We ran rev-vdW-DF2//r2SCAN+rVV10 on the reaction GeH4 → GeH3* + H* (with the H going to the surface's N or O, opening one of the surface's Si-N bonds) on a-Si2N2O with mixed termination (1.7 NH2 + 3.4 OH + 3.4 NH per nm²) (1.18 nm² supercell) (remark: not checked against measurements; its edge-sharing tetrahedra may be unusually reactive; one patch of a glass that a learned potential made; the slab has a lower form) and found that its E(adsorbed products) − E(separated reactants) is -0.14 eV.
We ran ωB97X-D3(BJ) on gaseous Ta(NEt2) (name: (diethylamido)tantalum) and found that its zero-point energy is 3.791 eV.
When a P atom (in PH2; bonded to 2 H, and to Si of the surface) of reacted PH3 (split into PH2 (on Si) and H (on N)) on bare β-Si3N4 (0001) surface (coverage = 0.67/nm2) is calculated with PBEsol ΔSCF on r2SCAN+rVV10 geometries (remark: its lab check passed, but had no case like this; the surface is metastable, as it has a lower form; other products may be lower), the P 2p3/2 core-level binding energy (CLBE, from the surface's pre-adsorption vacuum level, aligned to one measured peak) is 135.01 eV.
We ran PBEsol + a Boltzmann size-effect model on β-MoB [Cmcm] (Fuchs–Sondheimer p = 0, no grain-boundary scattering, averaged over orientations) (remark: not checked against measurements; its bulk resistivity comes from a calculation that missed its lab check) and found that its thin-film resistivity at 295 K and 5 nm thickness is 19.9 μΩ-cm, its thin-film resistivity at 295 K and 10 nm thickness is 16.2 μΩ-cm, its thin-film resistivity at 295 K and 20 nm thickness is 14.3 μΩ-cm and its thin-film resistivity at 295 K and 50 nm thickness is 13.2 μΩ-cm.
We ran HSE06-D3(BJ)//r2SCAN+rVV10 on the etch step (*O)Si(CH3)3 + HCl(g) → (*O)SiCl(CH3)2 + CH4(g) (HCl replacing CH3) on α-cristobalite SiO2(101) with 2.4 OSiMe3 and 2.4 OH per nm² (1.63 nm² cell) (remark: not checked against measurements) and found that its E_ads of the reactant prior to reaction (more negative = stronger binding) is -0.48 eV, its reaction energy from the separated reactants to the separated products is -1.23 eV, its energy of reaction from the isolated reactants to the adsorbed products, without desorption is -1.39 eV and its desorption energy of the gaseous reaction product is 0.16 eV.
When the gas-phase reaction CH3CH2OH → CH2OH + CH3 is calculated with a collision-limit estimate on CCSD(T)//PBE0-D3(BJ) with Lindemann falloff (remark: not checked against measurements), the decadic logarithm of the maximum rate coefficient in s⁻¹ at 300 °C in 100 Pa of N2 is -14.6.
We ran HSE06 on an Ag-for-Sn substitution (Ag_Sn) in rutile SnO2 (charge-state-specific ground-state geometry) (remark: the supercell may bias an open shell's anisotropy; not checked against measurements) and found that its rate of change of formation energy with (001) in-plane biaxial tensile strain at charge 0 is 50 meV/% and its formation energy change per unit tensile strain under [100] uniaxial stress, defect charge 0 is 10 meV/%.
We ran B3LYP-D4/C-PCM with no outer waters on [RuO2(OH)(H2O)2]⁺ in aqueous solution (trigonal bipyramidal, spin multiplicity 1) (remark: a closed shell was kept, though an open one is lower) and found that its maximum harmonic vibrational wavenumber is 3752 cm⁻¹.
When Sn-alloyed polar Pca2₁ HfO2 with Sn on 6.25% of cation sites (zero stress, single Hf30Sn2O64 SQS, single domain, axis 1 ∥ long axis, axis 3 ∥ P (fluorite reference)) is calculated with LDA (remark: not checked against measurements), the e33 is -1.59 C m⁻², the e31 is -1.54 C m⁻², the e32 is -1.41 C m⁻², the e15 is -0.21 C m⁻² and the e24 is 0.64 C m⁻².
When the reaction [C4H7O]* + HfCl4 → Cl* + [C4H7O]HfCl3* at a full inhibitor layer of butanal (bound by butanal → C4H7O* + ½ H2; 5.6 per nm²), less one molecule per cell, on pristine (100) surface of TiN (1.78 nm² supercell) is calculated with optB88-vdW//r2SCAN+rVV10 (remark: not checked against measurements; in the adsorbed product the ligand only bridges to the surface), the E(adsorbed products) − E(separated reactants) is -1.92 eV.
We ran PBE0-D3(BJ)//ωB97X-D3(BJ) on the gas-phase dissociative electron attachment e⁻ + Hf(vinyl)Cl3 → Hf(vinyl)Cl2 + Cl⁻ (remark: not checked against measurements) and found that its thermodynamic threshold (T = 0 K) is 1.68 eV.
When the gas-phase dissociation NbMe3 → NbMe2 + CH3 is calculated with r2SCAN-D4//ωB97X-D3(BJ) (remark: not checked against measurements), the ΔE_diss(0 K) is 2.63 eV.
When a Co-for-Ge substitution (Co_Ge) in rutile GeO2 (charge-state-specific ground-state geometry) is calculated with HSE06 (remark: the supercell may bias an open shell's anisotropy; not checked against measurements), the lowest principal value of the force dipole tensor at defect charge q = 0 (positive when it dilates the crystal) is -4.4 eV, the median of the three elastic dipole tensor eigenvalues for the defect with charge 0 (positive when the crystal tends to expand) is -2.8 eV and the largest principal value of the elastic dipole tensor in charge state 0 (positive for lattice expansion) is -2.0 eV.
When interstitial N at the metastable form of the coincidence interface of Si-terminated NiSi2(111) with N-terminated TiN(111) (interfacial solute density of one atom per 0.88 nm², 7:12 surface cells in coincidence at 10.9°, TiN side strained by -2.8% and -2.8%) is calculated with PBEsol (remark: not checked against measurements; an idealized interface, with no sites tried inside the TiN; the clean interface may be only metastable), the E_seg,min (bulk interstitial reference in NiSi2, negative = bound) is -1.60 eV.
We ran rev-vdW-DF2//r2SCAN+rVV10 on the reaction [C6H6N]* + Ru(EtCp)2 → EtCp* + [C6H6N]Ru(EtCp) (Ru(EtCp)2 = bis(ethylcyclopentadienyl)ruthenium) at a full inhibitor layer of aniline (bound by aniline + OH* → C6H6N* + H2O; 3.6 per nm²), less one molecule per cell, on wz-CoO(0001) with 5.7 bridging OH nm⁻², as a model of the native oxide on cobalt (1.40 nm² supercell) (remark: not checked against measurements; from a constrained structure, not a true saddle; this method nearly closes the oxide's gap) and found that its transition-state energy relative to the separated reactants is 2.17 eV and its energy barrier with respect to the adsorbed state is 3.17 eV.
We ran transition-state theory on optB88-vdW//r2SCAN+rVV10 (no better than guessing on published processes) on the initial uptake of tetrakis(dimethylamido)hafnium after the inhibitor 1,3-dimethylimidazol-2-ylidene (100 Pa; a full layer wherever it stays) on clean W(110) vs. a-Si3N4, σ(NH2) = 4.3 nm⁻², σ(NH) = 4.3 nm⁻² (gas-phase precursor at a pressure of 10 Pa) (remark: r2SCAN+rVV10 missed its lab check on sticking probabilities; first steps on ideal surfaces, not a film's selectivity; one patch of a glass that a learned potential made; the slab has a lower form; this approach missed its lab check on selectivity; uptake on W(110) is rough) and found that its log10 of the uptake rate ratio of W(110) to Si3N4 at 150 °C is -18.5, its log10 of the uptake rate ratio of W(110) to Si3N4 at 250 °C is -15.3 and its log10 of the uptake rate ratio of W(110) to Si3N4 at 350 °C is -12.9.
We ran r2SCAN+rVV10 on the etch step (*Si)2(*SiF)SiF + HF(g) → (*Si)(*SiF)SiF2 + *SiH (HF breaking the Si-Si back bond; doped with As; As in place of a subsurface Si, two bonds from the site) on (2×1) Si(100) with one fluorine atom chemisorbed on each atom of the surface dimers (1.18 nm² surface cell) (remark: a state is metallic, and so sensitive to the k-mesh; for very heavy doping, and the dopant's effect is uncertain by about 0.1 eV) and found that its interatomic distance between the newly bonded Si and F atoms in the product is 1.59 Å and its interatomic distance between the newly bonded Si and H atoms in the product is 1.49 Å.
We ran r²SCAN on an O atom (bonded to 2 In and 1 Ga; 2.29 Å from the defect) at an O vacancy holding two H (charge +2; as one H on metal and a hydroxyl; the missing O was bonded to 2 In and 2 Zn; nearest metals In at 2.0 Å, Zn at 2.2 Å, In at 2.4 Å, Zn at 2.7 Å and Zn at 3.1 Å) in a-InGaZnO (In:Ga:Zn = 3:1:1) (remark: not checked against measurements; a learned potential made the glass; without the cell's charged background, about 0.2 eV higher per unit of positive charge; with the core hole its sign may differ) and found that its initial-state chemical shift of the O 1s binding energy from its mean in the defect-free film is 0.04 eV and its initial-state ΔBE(O 1s) vs. the same atom without the defect is 0.07 eV.
We ran HSEsol on a Mg-for-Al substitution (Mg_Al) in θ-Al2O3 (charge-state-specific ground-state geometry) (remark: not checked against measurements) and found that its minimum eigenvalue of the elastic dipole tensor P(q = -1), electron chemical potential at the VBM (positive for a defect that expands the host) is 5.8 eV, its intermediate principal value of the elastic dipole tensor (positive = expansive) for charge state -1, Fermi level at the VBM is 6.0 eV and its maximum eigenvalue of the elastic dipole tensor Pij for q = -1 and EF = E_VBM (positive = expansive) is 8.3 eV.
When Hg on Si's site in 4H-SiC [P63mc] (on the hexagonal site of Si, net spin 3 μB at charge +1 and 2 μB at charge 0) is calculated with HISS + one-dimensional multiphonon theory with HSE06 coupling (remark: other routes probably dominate; such values missed their lab check badly, and real capture can be far faster), the σp(T = 300 K) for direct multiphonon capture of a hole at a defect of charge 0 is 2.8e-19 cm².
When the gas-phase dissociative ionization e⁻ + GaMe2(CF3) → GaMe2 + CF3⁺ + 2 e⁻ is calculated with r2SCAN-D4//ωB97X-D3(BJ) (remark: not checked against measurements), the thermodynamic threshold (T = 0 K) is 12.17 eV.
We ran r²SCAN on C40 VSi2 [P6222] (remark: not checked against measurements) and found that its λ is 0.415, its λtr (∥ a) is 0.417, its λtr along the c axis is 0.430 and its logarithmic average phonon frequency ω_log is 33.3 meV.
We ran LAK + Boltzmann transport with a constant mean free path on D024 ZrPd3 (r2SCAN-optimized geometry) (remark: the same calculation in r2SCAN missed its lab check; a component's sign depends on the scattering that is assumed) and found that its weak-field ordinary Hall coefficient at 295 K with the magnetic field along the a axis is -0.892 ×10⁻¹⁰ m³/C, its low-field ordinary Hall coeff. (295 K, B ∥ c, n-type negative) is 16.5 ×10⁻¹⁰ m³/C and its directionally averaged low-field Hall coefficient R0 at T = 295 K is 4.90 ×10⁻¹⁰ m³/C.
When SiBr3I* → SiBr3* + I* on the Si-terminated tetragonal WSi2(112) surface is calculated with optB88-vdW//rev-vdW-DF2 (remark: the same calculation in rev-vdW-DF2 missed its lab check; an adsorbate has partly split), the intrinsic activation energy of the surface step, from the adsorbed reactant is 0.33 eV.